Task: estimate the r2SCAN meta-GGA result for tetragonal CoTbSi3 [I4mm, #107] (remark: 4f levels left out).
Answer: computed band gap 0.00 eV

Task: estimate the r2SCAN meta-GGA result for Re2Au5Al2Si2 [I4/mmm].
Answer: density 14.49 g cm⁻³, decomposition energy ΔE_d (compound minus competing phases) 6 meV atom⁻¹, atomisation energy per atom 4.74 eV atom⁻¹ and Fermi-level density of states 0.19 per eV per atom

Q: What does HSE06 hybrid DFT give for AgBiO3 [R-3]?
A: The computed smallest direct band-gap energy E_g,dir is 0.51 eV, the computed SOC-corrected band gap is 0.45 eV, the density is 8.04 g cm⁻³ and the decomposition energy ΔE_d (compound minus competing phases) is 85 meV atom⁻¹.
Experimentally, it has an optical gap of 0.87 eV (diffuse reflectance) and a density of 8.18 g/cm³ (ilmenite-type, 296 K, from unit cell, neutron powder diffraction).

Task: estimate the RPBE result for a (112)-oriented surface of tetragonal CuCoMg2Sb2 [P-4m2, #115].
Answer: H adsorption energy (RPBE) -0.54 eV

Task: estimate the r2SCAN+rVV10 result for Sn2MoO7 [P21/c].
Answer: net spin moment 0.00 Bohr magnetons per atom

Task: estimate the r2SCAN meta-GGA result for Fe2Co3 [I4/mmm].
Answer: density 8.48 g cm⁻³, decomposition energy ΔE_d (compound minus competing phases) 0 meV atom⁻¹, atomisation energy per atom 4.88 eV atom⁻¹ and Fermi-level density of states 0.42 per eV per atom

Q: What does RPBE give for a (001)-oriented surface of tetragonal Pd25Hf5Te8 [I4/m, #87]?
A: The H adsorption energy (RPBE) is -0.14 eV.

Task: estimate the r2SCAN+D4 result for monoclinic LiH2AsO4 [C2, #5].
Answer: bulk modulus B 37 GPa

Task: estimate the r2SCAN meta-GGA result for the (20-21) surface of TiC [P63/mmc].
Answer: surface energy γ 2.43 J/m2
Experimentally, TiC (Fm-3m) has a mean surface energy of 1.19 J/m² (face).

Task: estimate the r2SCAN, from the Fermi surface result for orthorhombic Al4Ba [Cmcm, #63].
Answer: average plasma frequency 2.46 eV

Q: What does HSE06 hybrid DFT give for orthorhombic B4As3P [Pmn2_1, #31]?
A: The heat of formation is -0.19 eV atom⁻¹.

Task: estimate the r2SCAN meta-GGA result for orthorhombic AlOF [Pmn2_1, #31].
Answer: heat of formation -3.47 eV atom⁻¹

Q: What does r2SCAN meta-GGA give for a (100)-oriented surface of orthorhombic W3In2O12?
A: The surface energy γ is 0.44 J/m2.

Q: What does r2SCAN meta-GGA give for cubic Co5CuSe8 [F-43m, #216]?
A: The net spin moment is 0.14 Bohr magnetons per atom.

Task: estimate the r2SCAN meta-GGA result for a (110)-oriented surface of cubic ordered Ta0.5Nb0.5W [Fm-3m, #225].
Answer: vacuum work function 4.76 eV

Task: estimate the r2SCAN meta-GGA result for orthorhombic CoHf3Si3 [Cmcm, #63].
Answer: net spin moment 0.00 Bohr magnetons per atom

Q: What does HSE06 hybrid DFT give for triclinic WTi11Hf4O32 [P1, #1]?
A: The computed band gap is 1.21 eV.

Q: What does r2SCAN meta-GGA give for tetragonal SnGe20Si11 [I-42m, #121]?
A: The net spin moment is 0.00 Bohr magnetons per atom.

Task: estimate the r2SCAN+rVV10 result for monoclinic Mn5BiPb4Te10 [C2/m, #12].
Answer: density 7.44 g cm⁻³, decomposition energy ΔE_d (compound minus competing phases) 84 meV atom⁻¹, atomisation energy per atom 3.28 eV atom⁻¹ and Fermi-level density of states 0.28 per eV per atom

Task: estimate the r2SCAN meta-GGA result for hexagonal Zn2PtTa4 [P6/mmm, #191].
Answer: density 15.39 g cm⁻³, decomposition energy ΔE_d (compound minus competing phases) 51 meV atom⁻¹, atomisation energy per atom 6.06 eV atom⁻¹ and Fermi-level density of states 0.65 per eV per atom

Q: What does r2SCAN+rVV10 give for the (101) surface of β-MoGe2 [I4/mmm]?
A: The vacuum work function is 5.00 eV.

Task: estimate the the study of doping limits (r2SCAN+rVV10, against HSE06's band edges) result for ZnIn2(P2S6)2 [P2/c].
Answer: depth of the n-type pinning level below the bottom of the conduction band 1.04 eV

Task: estimate the r2SCAN, against HSE06's band edges result for N on O's site in KTl3UO5 [Cm].
Answer: donor CTL below the CB minimum 2.30 eV, dopant acceptor level above the VBM 0.75 eV and depth ΔE of the deepest defect level from the closer of E_c and E_v 0.75 eV

Q: What does r2SCAN meta-GGA give for tetragonal ZrGaCl [P4/nmm, #129]?
A: The net spin moment is 0.00 Bohr magnetons per atom.

Task: estimate the r2SCAN meta-GGA result for a (10-10)-oriented surface of hexagonal Ti2ScGeN2 [P6_3mc, #186].
Answer: vacuum work function 3.19 eV

Task: estimate the DFT (PBEsol) result for Sc3Ti3N5 [C2/m].
Answer: bulk modulus B 207 GPa

Task: estimate the r2SCAN meta-GGA result for tetragonal MoTi4Si4 [P4_12_12, #92].
Answer: density 4.97 g cm⁻³, decomposition energy ΔE_d (compound minus competing phases) -26 meV atom⁻¹, atomisation energy per atom 5.58 eV atom⁻¹ and Fermi-level density of states 0.25 per eV per atom

Q: What does r2SCAN meta-GGA give for monoclinic Pt4Co5 [C2/m, #12]?
A: The heat of formation is -0.07 eV atom⁻¹.

Q: What does r2SCAN meta-GGA give for tetragonal HgPt2Fe [P4/mmm, #123]?
A: The bulk modulus B is 170 GPa.

Q: What does r2SCAN meta-GGA give for tetragonal Mo14W [I4/m, #87]?
A: The bulk modulus B is 276 GPa.

Q: What does HSE06 hybrid DFT give for VO [Pmmn]?
A: The max. atomic moment is 2.16 μ_B, the net magnetization is 0.00 T and the energy advantage of parallel spin alignment over the best alternative arrangement is -357 meV per magnetic atom.

Task: estimate the r2SCAN meta-GGA result for trigonal Ta3Sr11O18 [P-3, #147].
Answer: shear modulus μ 50 GPa and Young modulus 129 GPa